Simulation summary

Crystal & Space group & System & Functional & Lattice constant a [Å] & Lattice constant c [Å] & Density [g/cm³] & Mean distance to the nearest neighbour [Å] & Shortest distance from Se to its first shell of neighbours [Å] & Longest distance from Se to its first shell of neighbours [Å] \\
\hline
Sc₃As₂Se & P6₃/mmc & uniaxial strain ε = -1.5% along [0001] & r²SCAN & 3.884 & 18.86 & 4.902 & 2.700 & 2.830 & 2.830 \\